{"compound": "Co3Pt2Cu3", "space_group": "P4mm, tetragonal", "system": "-3% biaxial strain parallel to (001), zero out-of-plane strain", "method": "EAM (force field)", "E_strained − E_unstrained [meV/atom]": 27.16, "average in-plane stress (tensile positive) [GPa]": -13.43}
{"compound": "TiNb3Ru4", "space_group": "P4/mmm, tetragonal", "system": "(001)-plane biaxial strain: -1.2%", "method": "SevenNet-0 (machine-learned potential)", "E_strained − E_unstrained [meV/atom]": 1.340, "average in-plane stress (tensile positive) [GPa]": -1.024}
{"compound": "SnSi11", "space_group": "C222", "system": "+0.75% biaxial strain in the (001) plane", "method": "DFT (PBEsol)", "remark": "doubtful", "E_strained − E_unstrained [meV/atom]": 1.359}
{"compound": "NbWS2Te2", "system": "nanosheet, biaxially strained in plane by -0.5%", "method": "PET-MAD-S 1.6 (machine-learned potential)", "E_strained − E_unstrained [meV/atom]": 0.615, "mean in-plane stress (σ_xx + σ_yy)/2 (negative in compression) [N/m]": -0.588}
{"compound": "YScAl2N4", "space_group": "P2/m, monoclinic", "system": "(001)-plane biaxial strain: -1%", "method": "SevenNet-0 (machine-learned potential)", "E_strained − E_unstrained [meV/atom]": 2.914, "average in-plane stress (tensile positive) [GPa]": -4.332}
{"compound": "BiSbS3", "system": "nanosheet, biaxially strained in plane by -0.8%", "method": "DFT (LDA)", "E_strained − E_unstrained [meV/atom]": 1.221, "mean in-plane stress (σ_xx + σ_yy)/2 (negative in compression) [N/m]": -0.841}
{"compound": "ZrPtS4", "space_group": "P2/m", "system": "-4.5% biaxial strain in the (100) plane", "method": "PBE+D3(BJ)", "E_strained − E_unstrained [meV/atom]": 38.85, "average in-plane stress (tensile positive) [GPa]": -7.387}
{"compound": "ordered AlP0.5Sb0.5", "space_group": "P3m1, trigonal", "system": "-3% strain applied along the [11-20] axis", "method": "DFT (PBEsol)", "E_strained − E_unstrained [meV/atom]": 7.017, "σ_uniaxial (tensile > 0) [GPa]": -3.074}
{"compound": "K2PtC2", "space_group": "P-3m1, trigonal", "system": "+5.4% [11-20]/[1-100] shear strain", "method": "SCAN", "E_strained − E_unstrained [meV/atom]": 2.485, "shearing stress (τ) [GPa]": 0.645}
{"compound": "TaNbAl6", "space_group": "P4/mmm", "system": "+1% biaxial strain in the (001) plane, other dimensions held", "method": "MACE-MPA-0 (machine-learned potential)", "E_strained − E_unstrained [meV/atom]": 3.836, "average in-plane stress (tensile positive) [GPa]": 3.896}
{"compound": "Cu12Sn3Sb", "space_group": "Pmm2, orthorhombic", "system": "(001)-plane biaxial strain: -1.5%", "method": "PET-OMat-S (machine-learned potential)", "E_strained − E_unstrained [meV/atom]": 2.306, "average in-plane stress (tensile positive) [GPa]": -1.707}
{"compound": "ordered Ta0.5Nb0.5C", "space_group": "P-6m2, hexagonal", "system": "+3% [11-20]/[1-100] shear strain", "method": "PET-OMat-S (machine-learned potential)", "E_strained − E_unstrained [meV/atom]": 4.010, "shearing stress (τ) [GPa]": 3.768}